Simulation summary

We ran r2SCAN on the (11-20) As1 Sc2 Se1 surface in R-3m (9.5 Å thick) and found that its ⟨dNN⟩ is 2.657 angstrom, its separation of the film's two opposite outermost atomic planes is 7.998 angstrom and its minimum interatomic distance is 2.562 angstrom.
When the (100) surface of MgGa2Al2 in I4/mmm (8.2 Å film) is calculated with r2SCAN, the ⟨dNN⟩ is 2.613 angstrom, the separation of the film's two opposite outermost atomic planes is 6.579 angstrom and the minimum interatomic distance is 2.439 angstrom.
When the (11-20) Co3 Fe1 Ni3 surface in R3m (3.7 Å thick) is calculated with PBEsol, the ⟨dNN⟩ is 2.316 angstrom, the separation of the film's two opposite outermost atomic planes is 2.365 angstrom and the minimum interatomic distance is 2.218 angstrom.
When the (10-10) Ag1 Pd2 Rh1 Sc4 surface in R-3m (4.0 Å thick) is calculated with r2SCAN, the ⟨dNN⟩ is 2.603 angstrom, the separation of the film's two opposite outermost atomic planes is 2.954 angstrom and the minimum interatomic distance is 2.403 angstrom.